MACE-MPA-0 (machine-learned potential) gives ScPd4ZnGa2 (P4/mmm) (remark: doubtful: it relaxed to a cell whose proportions differ from the given one's by over 8%; without LO-TO splitting) an ω_max(Γ) of 222 cm⁻¹.
PBEsol predicts that orthorhombic BaScLiSSe2 (No. 63) (under biaxial strain of +1% in the (100) plane) (remark: without LO-TO splitting) has an ω_max(Γ) of 447 cm⁻¹.
r2SCAN gives rhombohedral ordered In0.5Ga2.5BSb4 (No. 160) (uniaxial strain ∥ [11-20]: -1%) (remark: without LO-TO splitting) an ω_max(Γ) of 549 cm⁻¹.
LDA gives rhombohedral CaBi2ZrO6 (No. 146) (remark: without LO-TO splitting) an ω_max(Γ) of 649 cm⁻¹.